{"formula": "BCT-zinc monoxide", "case": "+2% uniaxial strain along [001], other dimensions held", "xc": "RPBE", "energy relative to the unstrained structure [meV/atom]": 2.965, "σ (uniaxial, tension positive) [GPa]": 3.730}